Within PBEsol ΔSCF on r²SCAN+rVV10 geometries, an O atom (in C4H12NO3Si; bonded to O and Si; accepting an H bond from O) of the adsorbed product of the step O-SiH2(NEt2)* + O3 → O-SiH(NEt2)(OOOH)* (earlier: SiH2(NEt2)2 binds at O-H and loses NEt2 as HNEt2) on hydroxylated α-cristobalite SiO2(101) (single silanols, 4.9 OH/nm²) (coverage 0.61 per nm²) (remark: its lab check passed, but had no case like this; the product may have lower forms; less sure, as electrons probably drifted into a level that the hole pulls down) is found to have a core-level O 1s binding energy (from the vacuum level of the adsorbate-free surface, calibrated to one measured line) of 538.78 eV and a core-level O 1s binding-energy shift (relative to the substrate's own line) of 0.83 eV.
A surface O atom (bonded to Hf, and to C of the adsorbate; accepting an H bond from O; 0.2 Å above the adsorbate-free surface's top heavy atom) beside reacted hexafluorobutadiene (split into F (on Hf) and C4F5 (on O)) on hydroxylated monoclinic HfO2(-111), with 2.3 terminal OH, 2.3 bridging OH and 2.3 H2O per nm² (coverage 0.76 per nm²) was studied in HSE06 ΔSCF on r²SCAN+rVV10 geometries (remark: its lab check passed, but had no case like this; other products may be lower), where its core-level O 1s binding energy (from the vacuum level of the adsorbate-free surface, calibrated to one measured line) equals 536.68 eV and its core-level O 1s binding-energy shift (relative to the substrate's own line) equals 1.96 eV.